First-principles data

S/Ir(111) with 15.7 S atoms nm⁻² adsorbed on the originally clean surface, reaction S(g) → S(surface), lateral cell area of 0.76 nm²; r2SCAN+rVV10 (remark: this method missed its lab check; a rebuilt layer, which a real surface needn't reach); mean reaction energy (from zero up to this coverage) -4.01 eV
amorphous indium gallium zinc oxide with an atomic ratio of In:Ga:Zn = 5:1:3, O atom (bonded to 2 In and 1 Zn at 1.94 to 2.10 Å), pristine, quenched model 3; HSE06 on r2SCAN geometries (remark: such values missed their lab check; a learned potential made the glass); quadrupole coupling C_Q of ¹⁷O 5.57 MHz
isolated Mo adatom on Mo(110) with in-surface Pb at a concentration of 1/4 ML; transition-state theory on RPBE with r2SCAN+rVV10's prefactor (remark: not checked against measurements; the adatom is metastable, as it's lower once it enters or rearranges the surface; the added element's arrangement is assumed); rate per path of hopping in the easiest direction (25 °C) 1.2e-11 s⁻¹; rate per path of hopping in the easiest direction (100 °C) 7e-07 s⁻¹; rate per path of hopping in the easiest direction (250 °C) 0.18 s⁻¹; rate per path of hopping in the easiest direction (400 °C) 190 s⁻¹
5-layer stack of BN in Ab Bc Cb Bc Ca stacking, site letters run upward through the stack, cations lowercase and anions uppercase; LDA (remark: not checked against measurements); valence band maximum relative to the vacuum above -5.835 eV; conduction band minimum relative to the vacuum above -1.881 eV
excess oxygen atom in a-Mo$_2$C, in one cell, at the most stable site, with nearby atoms Mo 2.05, Mo 2.05, Mo 2.06, Mo 2.06, Mo 2.25 Å away, without zero-point energy; RPBE on rescaled r2SCAN geometries (remark: not checked against measurements; a learned potential made the glass); solution energy at the most stable site (per atom, from triplet O2 gas) -1.82 eV
cubic dicopper oxide (Pn$\bar{3}$m), fluorine substituting for oxygen; r2SCAN with HSE06 band edges (remark: this method missed its lab check); lowest stable charge -1 e
melt-quenched amorphous InGaZnO$_4$ (quench rate 3 K/ps), Zn atom (bonded to 5 O; 2.36 Å from the defect) at an O vacancy holding one H (charge +1; as H on metal; the missing O was bonded to 1 In, 1 Ga and 1 Zn; nearest metals In at 1.7 Å, Ga at 2.1 Å, Zn at 2.2 Å, Zn at 2.8 Å and Ga at 3.0 Å); LAK on r2SCAN geometries (remark: such values missed their lab check; a learned potential made the glass); quadrupole coupling C_Q of ⁶⁷Zn -15.8 MHz
monolayer of GeS isostructural with SnS, under +2% biaxial strain, relaxed from a polar initial structure; PBEsol with spin-orbit coupling (remark: not checked against measurements); valence band maximum relative to the vacuum above (at 0.75 of the way from Γ to X) -4.907 eV; conduction band minimum relative to the vacuum above (at 0.80 of the way from Γ to Y) -3.368 eV
rhombohedral lead zirconate titanate 50/50 (R3m), molybdenum substituting for zirconium; HSE06 (remark: less sure for a partly filled d or f shell; the host's gap is unsure); transition level above valence band (+2/+1) 2.28 eV; transition level below conduction band (+2/+1) 1.65 eV
amorphous indium gallium zinc oxide with an atomic ratio of In:Ga:Zn = 2:1:3, Zn atom (bonded to 3 O; 3.24 Å from the defect) at interstitial H (charge +1; as a hydroxyl; nearest metals Ga at 2.4 Å, In at 2.6 Å, In at 2.7 Å, In at 2.8 Å and In at 3.1 Å); HSE06 on r2SCAN geometries (remark: such values missed their lab check; a learned potential made the glass); quadrupole coupling C_Q of ⁶⁷Zn 55.1 MHz
hexagonal gallium(III) nitride, ruthenium interstitial defect, charge +2, atom: N with 4 Ga at 1.98 to 2.06 Å and 1 Ru at 2.25 Å, 2.2 Å from the defect; PBEsol ΔSCF on r2SCAN geometries (remark: such values missed their lab check); core-level N 1s binding-energy shift (relative to the perfect crystal) 1.13 eV
the reaction N(CH3)2* → CH3NCH2* + H* on Al-terminated θ-CuAl2(001); harmonic transition-state theory on r2SCAN+rVV10//rev-vdW-DF2 (remark: the same calculation in rev-vdW-DF2 missed its lab check on barriers; the barrier may be too low, as DFT didn't follow the whole path); log10 of the forward rate constant in s⁻¹ (200 °C) 1.7; log10 of the forward rate constant in s⁻¹ (300 °C) 3.7; log10 of the forward rate constant in s⁻¹ (400 °C) 5.1; log10 of the backward rate constant in s⁻¹ (300 °C, per site at unit coverages) 2.0
Al-O bond breaking by H2O in the water-solvated Al(OH)$_2$(H$_2$O)-OAl(OH)$_2$(H$_2$O) cluster model of Al$_2$O$_3$, +3 explicit H2O, pure H2O, hydrolysis; DLPNO-CCSD(T)/CBS//B3LYP-D4 plus ωB97M-V/SMD solvation (remark: this method missed its lab check; the change with temperature is unreliable; the metal has fewer neighbors than in many solids, so may react far more easily than its film; the metal may hold too few waters; ωB97M-V's barriers on metals are below measured ones; forms with a further bridge, which can be much lower, were left out); log10 of the Eyring rate per bond in s⁻¹ (80 °C, in pure water) 6.7; log10 of the Eyring rate per bond in s⁻¹ (160 °C, in pure water) 6.0
gaseous W(O)H2⁺, cation of: dihydridooxotungsten; ωB97M-V//ωB97X-D3(BJ); ground-state spin multiplicity 2
cubic boron monoarsenide (F$\bar{4}$3m), 30° Shockley partials, Burgers vector 1/6⟨112⟩, line along ⟨110⟩, glide plane (111), core structure: glide set, with its core atoms paired along the line, dipole array with cores 16 Å apart; r2SCAN (remark: not checked against measurements); shortest B-As bond (at the As core) 2.01 Å; longest B-As bond (at the As core) 2.19 Å; As-As bond length (at the As core) 2.60 Å
Ru(PF$_3$)$_4$ on Ru(0001) with 3.8 preadsorbed N atoms per nm², simulation cell of 1.59 nm² in the surface plane; rev-vdW-DF2 (remark: an adsorbed state may be short-lived); shortest bond from adsorbate Ru to surface Ru 2.67 Å; shortest bond from adsorbate P to surface Ru 2.39 Å; shortest bond from adsorbate F to surface Ru 2.37 Å; longest Ru-P bond length within the adsorbate 2.40 Å; longest F-P bond length within the adsorbate 1.67 Å
C-type yttrium(III) oxide, platinum substituting for yttrium, at the 24d position, 6 × O at ⟨d⟩ = 2.28 Å; r2SCAN; distance from the Pt atom to its nearest neighbour, O (charge +3) 1.93 Å; displacement of the Pt atom from the lattice site (charge +3) 0.02 Å; distance from the Pt atom to its nearest neighbour, O (charge -1) 2.01 Å; displacement of the Pt atom from the lattice site (charge -1) 0.86 Å; distance from the Pt atom to its nearest neighbour, O (charge -3) 2.02 Å; displacement of the Pt atom from the lattice site (charge -3) 1.30 Å
a-TiO$_2$, reaction Ti-O + H2 → Ti-H + H-O of one molecule with one Ti-O bond, at one 2.22 Å bond picked as typical, with the attacked Ti bonded to 6 O, and the leaving O to 4 Ti at angles of 101°, 109° and 141° to the bond, in the product; r2SCAN+rVV10 (remark: a learned potential made the glass; other bonds change too; reducing the cations instead may be far more favourable); Bader charge of the attacked Ti 2.21 e; Bader charge of the leaving O -1.27 e; Bader charge of the molecule's attacking H -0.50 e; Bader charge of the transferred H 0.61 e
bare Mo(110) versus amorphous SiO2 with 4.1 OH per nm², initial uptake of MoOF4 after the inhibitor acetylacetone (enol) (100 Pa; a layer with a one-molecule gap in each cell wherever it stays), precursor at 10 Pa; transition-state theory on r2SCAN+rVV10 (no better than guessing on published processes) (remark: this method missed its lab check on sticking probabilities; first steps on ideal surfaces, not a film's selectivity; one patch of a glass that a learned potential made; the slab has a lower form; this approach missed its lab check on selectivity; uptake on Mo(110) may be too high); log10 of the uptake rate on Mo(110) over that on SiO2 (250 °C) 0.0; log10 of the uptake rate on Mo(110) over that on SiO2 (400 °C) 0.5; log10 of the uptake rate on Mo(110) over that on SiO2 (550 °C) 1.1
amorphous indium gallium zinc oxide with an atomic ratio of In:Ga:Zn = 4:2:3, Zn atom (neighbours O at 1.94, 2.02, 2.03, 2.15 and 2.31 Å; nearest metal In at 2.94 Å; 2.32 Å from the defect) at interstitial H (charge +1; as a hydroxyl; nearest metals Zn at 2.3 Å, In at 2.4 Å, Ga at 2.5 Å, Zn at 2.7 Å and In at 3.0 Å); r2SCAN (remark: such values missed their lab check; a learned potential made the glass; includes a lasting rearrangement of the glass; the sign means little, as η is near 1); quadrupole coupling C_Q of ⁶⁷Zn 18.3 MHz; field-gradient asymmetry η 0.97
Mg (I4/mmm); LAK (remark: not checked against measurements; the lattice has imaginary phonons at 295 K in one or more functionals); Fermi surface area summed over both spins 37.1 Å⁻²; mean Fermi velocity 13.1 ×10⁵ m/s; density of states at the Fermi level 0.417 states/(eV atom)
Ni at the Σ5 (310)[001] symmetric tilt grain boundary in fcc Rh, substituting for Rh, 1.09 solute atoms per nm²; PBEsol + Landauer transport (remark: the same calculation in r2SCAN missed its lab check on pure metals' clean boundaries; what a magnetic solute adds depends strongly on the functional; the functionals differ on the solute's moment; may not be converged; its magnetic state is unsure); specific resistance added to the clean boundary's -0.008 fΩ m²; specific resistance 0.535 fΩ m²; mean electron reflection probability 55.7 %; Landauer conductance per area 1.041 ×10¹⁵ S/m²
hydroxylated monoclinic ZrO2(001), with 7.5 bridging OH per nm², reaction O-H* + O-Hf(C5H5)(NMe2)2* → (O)2Hf(C5H5)(NMe2)* + HNMe2 (later ligand exchange; following O-H* + HfCp(NMe2)3 → O-Hf(C5H5)(NMe2)2* + HNMe2; the grafted Hf is bonded to two O and one OH of the surface), 1.07 nm² cell; transition-state theory on RPBE//r2SCAN+rVV10 (remark: r2SCAN+rVV10 missed its lab check on barriers; the products lie above the transition state); log10 of the rate constant of crossing the barrier in s⁻¹ (100 °C) 8.0; log10 of the rate constant of crossing the barrier in s⁻¹ (200 °C) 9.0; log10 of the rate constant of crossing the barrier in s⁻¹ (300 °C) 9.7; log10 of the rate constant of crossing the barrier in s⁻¹ (400 °C) 10.1
bare tungsten(110), (3-aminopropyl)triethoxysilane adsorbed, supercell area 1.13 nm², p$_{gas}$ = 10 Pa; transition-state theory on r2SCAN+rVV10; log10 of the equilibrium fractional coverage by the intact molecule, ignoring reactions (250 °C) 0.0
F_O defect in a-In-Ga-Zn-O with a cation ratio of In:Ga:Zn = 3:1:1, first shell of the O site before the defect is introduced: Ga at 2.00 Å, In at 2.19, 2.32 and 2.34 Å; HSE06 (remark: a learned potential made the glass; not checked against measurements; one site in one model); reaction energy of filling the O vacancy (negative if favourable) (from ½F2, charge 0 when empty and +1 when filled, Fermi level at the conduction band minimum) -5.45 eV; reaction energy of filling the O vacancy (negative if favourable) (from ½F2, charge +2 when empty and +1 when filled, Fermi level at the conduction band minimum) -4.70 eV
Ni2Al3 (P-3m1), H migration by the interstitial mechanism, at the highest saddle for diffusion in three dimensions, H next to 2 Al and 2 Ni; r2SCAN; shortest H-Al distance 1.69 Å; shortest H-Ni distance 2.01 Å; distance of H from the nearest ideal Al site 1.41 Å; length of H's hop 1.84 Å
TiN (Fm-3m), W migration by the vacancy mechanism, on Ti's site, paired with a vacancy of Ti; RPBE on r2SCAN geometries (remark: not checked against measurements); solute-vacancy binding energy (positive if they attract) 0.23 eV
the gas-phase oxidative addition W(CO)5 + NH3 → WH(NH2)(CO)5; ωB97X-D3(BJ); reaction entropy at 298 K and 1 bar -134.0 J/(mol K); zero-point contribution to the reaction enthalpy -4.4 kJ/mol
c-elemental silicon, substitutional zinc atom next to a substitutional aluminum atom, charge 0, spin 1/2, about Cs symmetry, nucleus: Si with 1 Zn at 2.32 Å and 3 Si at 2.33 to 2.36 Å, 4.06 Å from the atom with the most spin; HSE06 (remark: the cell is far too small for this state; rough, as it's sensitive to the k-mesh; the isotropic part lacks core polarization); principal ²⁹Si hyperfine value (smallest in size) 10.5 MHz; principal ²⁹Si hyperfine value (middle in size) 13.8 MHz; principal ²⁹Si hyperfine value (largest in size) 16.3 MHz
an isolated pair of neutral F and Sr atoms, lowest electronic state found, relative to the separate atoms; scalar-relativistic ωB97M-V (remark: not checked against measurements); interaction energy (1 Å apart) 50.02 eV; interaction energy (1.1 Å apart) 30.28 eV; interaction energy (1.2 Å apart) 18.02 eV; interaction energy (1.3 Å apart) 9.938 eV; interaction energy (1.4 Å apart) 4.416 eV; interaction energy (1.5 Å apart) 0.626 eV
elementary step Ru(C2H5)F4(ads) + H(ads) → RuF4(ads) + C2H6(ads) on the Al-terminated (100) surface of RuAl; harmonic transition-state theory on rev-vdW-DF2 (remark: this method missed its lab check on barriers; the saddle is only one stage's, and another may be higher; a much lower path may exist; DFT didn't follow the whole path); log10 of the forward rate constant in s⁻¹ (200 °C, per site at unit coverages) -1.3; log10 of the forward rate constant in s⁻¹ (300 °C, per site at unit coverages) 1.2; log10 of the forward rate constant in s⁻¹ (400 °C, per site at unit coverages) 2.9; log10 of the backward rate constant in s⁻¹ (300 °C, per site at unit coverages) -2.2
amorphous Al2O3 with 7.2 OH per nm², reaction O-H* + Hf(MeCp)2Me(OMe) → O-Hf(MeCp)2Me* + MeOH (Hf(MeCp)2Me(OMe) = methoxo(methyl)bis(methylcyclopentadienyl)hafnium), 2.22 nm² cell; r2SCAN+rVV10 (remark: one patch of a glass that a learned potential made; the slab has a lower form); length of the new Hf-O bond in the product 1.92 Å